Q: What does r²SCAN give for LaPdGe3 (P2/m)?
A: The absorptive part of the interband relative permittivity at 0.5 eV is 51, the absorptive part of the interband relative permittivity at 0.75 eV is 39, the absorptive part of the interband relative permittivity at 1 eV is 25, the absorptive part of the interband relative permittivity at 1.25 eV is 21, the absorptive part of the interband relative permittivity at 1.5 eV is 21 and the absorptive part of the interband relative permittivity at 2 eV is 19.

Task: estimate the r²SCAN result for Y3RhGe3 (No. 12).
Answer: absorptive part of the interband relative permittivity at 0.5 eV 52, absorptive part of the interband relative permittivity at 0.75 eV 36, absorptive part of the interband relative permittivity at 1 eV 25, absorptive part of the interband relative permittivity at 1.25 eV 21, absorptive part of the interband relative permittivity at 1.5 eV 14 and absorptive part of the interband relative permittivity at 2 eV 13